Calculated properties

Crystal, Space group, Theory, Result
FeCrO2(OH)2, P21/c, r2SCAN, crystal density 4.57 g/cm³; energy relative to competing phases 24 meV/atom; atomisation energy per atom 4.69 eV per atom
MnTiO4, P-421m, r2SCAN+U, crystal density 4.68 g/cm³
colquiriite-type LiCaFeF6, -, r2SCAN, calculated electronic band gap 2.90 eV
K2ZnI4, P21, r2SCAN+rVV10, shear modulus 6 GPa; modulus of elasticity 15 GPa
ordered Ba0.5Sr0.5S, P4/mmm, r2SCANh, formation energy per atom -2.45 eV per atom
BaCrO3Cl2, P1, r2SCAN+rVV10, mean atomic volume 20.9 A^3/atom
Li5CuS3, P3m1, HSE06, calculated electronic band gap 3.22 eV
RbNiSnO4, P21/m, r2SCAN, largest atomic magnetic moment 0.90 μB; spontaneous magnetization 0.11 T; min(E_non-FM) − EFM 0.0 meV per magnetic atom